Computed values

Calculations on Sn substituting for vanadium in TiVMo₂N₄ in #156 (1 out of 4) with LDA (remark: doubtful: the cells may differ in a second way, such as a distortion that only some of them made, so their differences needn't come from the stated change) yield a N(E) within ~0.4 eV of E_F of 0.449 states/eV per atom.